Computed values

When the point defect Mn(Cr) in HfWCr4 intermetallic in #216 (1 in 16) is calculated with HSE06, the D(E) averaged from about 0.4 eV below to about 0.4 eV above EF is 0.651 states/eV per atom.
We ran HSE06 on the point defect Pb(Hf) in CHf6N in #163 (1 in 24) and found that its D(E) averaged from about 0.4 eV below to about 0.4 eV above EF is 0.451 states/eV per atom.
When FeCo8Ni3 intermetallic in #162 is calculated with r²SCAN, the D(E) averaged from about 0.4 eV below to about 0.4 eV above EF is 0.792 states/eV per atom, the spin polarisation in the vicinity of the Fermi level is -63.25 % and the largest local spin magnetic moment μ_spin is 2.831 μB.
When the point defect In(Ga) (next to 6 Ga, 1 Rh, 4 Ru and 3 Sc) in ScRu2RhGa4 intermetallic in #166 (1 in 16) is calculated with r2SCAN+rVV10, the D(E) averaged from about 0.4 eV below to about 0.4 eV above EF is 0.346 states/eV per atom.
We ran TM on PdAl intermetallic in #198 and found that its D(E) averaged from about 0.4 eV below to about 0.4 eV above EF is 0.278 states/eV per atom.
When Hf2RhNiCu2Al2 in P-4m2 is calculated with r2SCAN+rVV10+SOC, the D(E) averaged from about 0.4 eV below to about 0.4 eV above EF is 0.483 states/eV per atom.
We ran r²SCAN on a neutral Pd-on-Ni antisite in Pd3Ni in P4/mmm (32-atom cell) and found that its D(E) averaged from about 0.4 eV below to about 0.4 eV above EF is 1.031 states/eV per atom, its spin polarisation in the vicinity of the Fermi level is -47.78 %, its net spin magnetization integrated over the cell is 14.53 μB and its largest local spin magnetic moment μ_spin is 1.115 μB.
We ran PBEsol on the point defect In(Pd)^{0} (site 2 of 2) in Pd4AuIn3 intermetallic in #123 (32-atom cell) and found that its D(E) averaged from about 0.4 eV below to about 0.4 eV above EF is 0.344 states/eV per atom.
We ran r2SCAN+rVV10 on titanium niobium tungsten nitride (TiNbW2N4) in #25 and found that its D(E) averaged from about 0.4 eV below to about 0.4 eV above EF is 0.305 states/eV per atom.
When Ta substituting for Zr in Zr2PdAl in P4/mmm (1 in 16) is calculated with r2SCAN+rVV10, the D(E) averaged from about 0.4 eV below to about 0.4 eV above EF is 0.685 states/eV per atom.
When Al substituting for Ti in A15 Ti3Ir in Pm-3n (1 in 24) is calculated with r²SCAN, the D(E) averaged from about 0.4 eV below to about 0.4 eV above EF is 1.176 states/eV per atom.
When the point defect Ag(Ta) in A15 AuTa3 (1 in 24) is calculated with r²SCAN (remark: doubtful: the average over energy may be far from the value at the Fermi level itself, and can even change the other way), the D(E) averaged from about 0.4 eV below to about 0.4 eV above EF is 0.919 states/eV per atom.
When TiBi2 in Fddd is calculated with rev-vdW-DF2, the D(E) averaged from about 0.4 eV below to about 0.4 eV above EF is 0.608 states/eV per atom.
We ran PBEsol on a neutral Cu vacancy in Ti2CuAl3 in R-3m (48-atom cell) and found that its D(E) averaged from about 0.4 eV below to about 0.4 eV above EF is 0.909 states/eV per atom.
We ran PBEsol on Cr2WMoN4 in P3m1 and found that its D(E) averaged from about 0.4 eV below to about 0.4 eV above EF is 0.598 states/eV per atom.
When the point defect Au(Rh) in Ru2RhAl3 intermetallic in #123 (1 in 4) is calculated with AM05, the D(E) averaged from about 0.4 eV below to about 0.4 eV above EF is 0.522 states/eV per atom.
We ran r²SCAN on nickel chromium germanide (Ni12CrGe5) in #189 (middle pair) and found that its D(E) averaged from about 0.4 eV below to about 0.4 eV above EF is 0.637 states/eV per atom, its spin polarisation in the vicinity of the Fermi level is 5.45 %, its net spin magnetization integrated over the cell is 8.792 μB, its largest local spin magnetic moment μ_spin is 2.927 μB and its pair interaction energy E_int (negative values indicate attraction) is -0.139 eV.
When HfRhPtZn intermetallic in #119 is calculated with PBEsol, the D(E) averaged from about 0.4 eV below to about 0.4 eV above EF is 0.296 states/eV per atom.
When the point defect Au(Ni) in FeNiAl2 intermetallic in #123 (1 in 8) is calculated with vdW-DF-cx, the D(E) averaged from about 0.4 eV below to about 0.4 eV above EF is 0.571 states/eV per atom.
We ran HISS on Se substituting for F in SrAuF4 in I4/mcm (1 in 16) and found that its D(E) averaged from about 0.4 eV below to about 0.4 eV above EF is 0.304 states/eV per atom.
When the point defect V(In)^{0} in Ag5InSn intermetallic in #123 (28-atom cell) is calculated with HSE06 (remark: doubtful), the D(E) averaged from about 0.4 eV below to about 0.4 eV above EF is 0.325 states/eV per atom.
We ran LDA on the point defect Nb(Al) in D0c AlPt3 (12.5% Nb) and found that its D(E) averaged from about 0.4 eV below to about 0.4 eV above EF is 0.517 states/eV per atom.
We ran PBEsol on MgFe4Sn6 intermetallic in #121 and found that its D(E) averaged from about 0.4 eV below to about 0.4 eV above EF is 0.829 states/eV per atom, its spin polarisation in the vicinity of the Fermi level is -41.49 % and its largest local spin magnetic moment μ_spin is 0.585 μB.
When the point defect N(i)^{0} in lanthanum rhodium germanide (LaRh6Ge4) in #187 (33-atom cell) is calculated with HISS, the D(E) averaged from about 0.4 eV below to about 0.4 eV above EF is 0.274 states/eV per atom.
We ran HSE06 on Ba5Ag3 intermetallic in #193 and found that its D(E) averaged from about 0.4 eV below to about 0.4 eV above EF is 0.814 states/eV per atom.
When Ti4Nb4Mo7Pb intermetallic in #71 (close pair) is calculated with r2SCAN+SOC, the D(E) averaged from about 0.4 eV below to about 0.4 eV above EF is 0.938 states/eV per atom.
We ran r2SCAN+D3(BJ)-ATM on AsGa4NP2 in #156 and found that its D(E) averaged from about 0.4 eV below to about 0.4 eV above EF is 0.050 states/eV per atom.
When a vanadium atom occupying a chromium lattice site (9-fold site) in chromium arsenide (Cr2As) in #129 (1 in 16) is calculated with r²SCAN (remark: doubtful: the cells may be in different spin or electronic states, so their differences needn't come from the stated change), the D(E) averaged from about 0.4 eV below to about 0.4 eV above EF is 0.525 states/eV per atom, the spin polarisation in the vicinity of the Fermi level is 37.03 %, the net spin magnetization integrated over the cell is 23.4 μB and the largest local spin magnetic moment μ_spin is 3.675 μB.
When the point defect V(Sb)^{0} in ordered LaPtSb0.5P0.5 in #156 (24-atom cell) is calculated with LDA, the D(E) averaged from about 0.4 eV below to about 0.4 eV above EF is 0.491 states/eV per atom.
When Sc4Hf3ZrN8 in R-3m is calculated with SOGGA, the D(E) averaged from about 0.4 eV below to about 0.4 eV above EF is 0.227 states/eV per atom.
When MgScIrPt intermetallic in #99 is calculated with r²SCAN, the D(E) averaged from about 0.4 eV below to about 0.4 eV above EF is 0.237 states/eV per atom.
When platinum boride (PtB) in #166 is calculated with r²SCAN (remark: doubtful), the D(E) averaged from about 0.4 eV below to about 0.4 eV above EF is 0.215 states/eV per atom.